With RPBE//r²SCAN+rVV10, we obtain for the reaction Hf(CF3COO)3* + Cl* → Hf vacancy + HfCl(CF3COO)3(g) at a top Hf atom (originally bonded to 4 O and 3 Cl) on Cl-covered monoclinic HfO2(-111), 9.2 Cl atoms/nm² (periodic surface cell, 1.31 nm² in area) (remark: not checked against measurements; includes the strain of a crowded layer; may include a rearrangement of the surface) a desorption energy of the volatile etch product of -0.78 eV.